optB88-vdW//r2SCAN+rVV10 run on bare Mo(110) slab, reaction [C4H7O]* + MoF6 → F* + [C4H7O]MoF5* at a full inhibitor layer of butanal (bound by butanal → C4H7O* + ½ H2; 5.9 per nm²), less one molecule per cell,, 1.54 nm² cell (remark: not checked against measurements) finished: ΔE, separated reactants → adsorbed products = -1.36 eV
optB88-vdW//r2SCAN+rVV10 run on amorphous MoO3 with 4.1 OH per nm² (a model of molybdenum's native oxide), reaction O-H* + HfCl4 → O-HfCl3* + HCl at a full inhibitor layer of ethanol (bound by EtOH + OH* → C2H5O* + H2O; 3.4 per nm²), less one molecule per cell,, 1.46 nm² cell (remark: not checked against measurements; one patch of a glass that a learned potential made) finished: reaction energy including product desorption, relative to the separated reactants = -0.18 eV
HSE06-D3(BJ)//r2SCAN+rVV10 run on β-Si3N4(0001) with 6.0 OH and 6.0 NH per nm², reaction Ru(C6H6)(chd) → Ru(C6H6)* + chd (Ru(C6H6)(chd) = (benzene)(1,3-cyclohexadiene)ruthenium), 1.50 nm² cell (remark: not checked against measurements; the slab has a lower form) finished: ΔE, separated reactants → adsorbed products = 2.63 eV, reaction energy including product desorption, relative to the separated reactants = 2.75 eV, energy required to desorb the gaseous product = 0.11 eV
HSE06-D3(BJ)//r2SCAN+rVV10 run on aminated (001) surface of monoclinic HfO2 with bridging NH2 and OH densities of 3.8 and 3.8 nm⁻², respectively, reaction O-H* + Ru(tmm)(CO)3 → O-Ru(CO)3(tmm·H)* (Ru(tmm)(CO)3 = tricarbonyl(trimethylenemethane)ruthenium), 1.06 nm² cell (remark: not checked against measurements; the slab has a lower form) finished: ΔE, separated reactants → adsorbed products = -0.68 eV
r2SCAN+rVV10 run on disordered RuO2 layer on Ru(0001), with 3.8 OH per nm² (a model of ruthenium's native oxide), reaction [C2H3O2]* + Ru(EtCp)2 → EtCp* + [C2H3O2]Ru(EtCp)* (Ru(EtCp)2 = bis(ethylcyclopentadienyl)ruthenium) at a full inhibitor layer of acetic acid (bound by AcOH + OH* → C2H3O2* + H2O; 3.8 per nm²), less one molecule per cell,, 1.57 nm² cell (remark: not checked against measurements; a product has no bond to the surface, and might desorb; one patch of a glass that a learned potential made; the reference layer relaxed to a lower form) finished: ΔE, separated reactants → adsorbed products = 1.25 eV
optB88-vdW//r2SCAN+rVV10 run on bare W(110) slab, reaction MoCl5 → MoCl5* (between the inhibitors) at a full inhibitor layer of CF3C2H4SH (bound by CF3C2H4SH → C3H4SF3* + ½ H2; 6.1 per nm²), less one molecule per cell,, 1.48 nm² cell (remark: not checked against measurements; the inhibitors move aside, over an unknown barrier; the reference layer relaxed to a lower form) finished: ΔE, separated reactants → adsorbed products = -2.55 eV
optB88-vdW//r2SCAN+rVV10 run on unpassivated (111)-oriented CoSi2 with a terminal Si-Co-Si trilayer, reaction Mo(CO)6 → Mo(CO)5* + CO*, 1.10 nm² cell (remark: not checked against measurements; other bonds change too) finished: reaction energy from the separated reactants to the adsorbed products, with the surface annealed = -1.04 eV
HSE06-D3(BJ)//r2SCAN+rVV10 run on a-SiO2 with a Si-CH3 coverage of 4.1 nm⁻², reaction Ru(PhEt)(Et-chd) → Ru(PhEt)* + Et-chd (Ru(PhEt)(Et-chd) = (1-ethyl-1,4-cyclohexadiene)(ethylbenzene)ruthenium), 1.45 nm² cell (remark: not checked against measurements; may include the release of crowding strain; one patch of a glass that a learned potential made; the slab may have a lower form) finished: reaction energy including product desorption, relative to the separated reactants = 2.22 eV
rev-vdW-DF2//r2SCAN+rVV10 run on OH-covered wurtzite CoO(0001) (5.7 bridging OH/nm²) as a model for the native oxide on Co, reaction Mo(cht)(CO)3 → Mo(cht)(CO)2* + CO (Mo(cht)(CO)3 = tricarbonyl(cycloheptatriene)molybdenum), 1.40 nm² cell (remark: not checked against measurements; this method nearly closes the oxide's gap) finished: ΔE, separated reactants → adsorbed products = -0.53 eV, reaction energy including product desorption, relative to the separated reactants = 0.50 eV, net reaction energy with reactants and products at infinite separation and the surface annealed = 0.16 eV, energy required to desorb the gaseous product = 1.03 eV
HSE06-D3(BJ)//r2SCAN+rVV10 run on amorphous WO3 with an OH density of 4.1 nm⁻², as a model of native W oxide, reaction Mo(PhEt)2 → Mo(PhEt)* + PhEt (Mo(PhEt)2 = bis(ethylbenzene)molybdenum), 1.46 nm² cell (remark: not checked against measurements; its electronic state is in doubt; one patch of a glass that a learned potential made) finished: reaction energy including product desorption, relative to the separated reactants = -0.82 eV
rev-vdW-DF2//r2SCAN+rVV10 run on Ru(0001), with a quarter layer of O in hcp hollows (2×2), reaction MoCl5 → MoCl4* + Cl* at a full inhibitor layer of (dimethylamino)trimethylsilane (bound by SiMe3(NMe2) → SiC3H9* + C2H6N*; 1.1 per nm²), less one molecule per cell,, 1.76 nm² cell (remark: not checked against measurements; other bonds change too) finished: ΔE, separated reactants → adsorbed products = -4.18 eV
r2SCAN+rVV10 run on bare Cu(100) slab, reaction MoCl5 → MoCl4* + Cl* at a full inhibitor layer of butanethiol (bound by BuSH → C4H9S* + ½ H2; 5.9 per nm²), less one molecule per cell,, 1.01 nm² cell (remark: not checked against measurements; includes a rearrangement of the surface; the inhibitors move aside, over an unknown barrier; the reference layer relaxed to a lower form) finished: ΔE, separated reactants → adsorbed products = -2.26 eV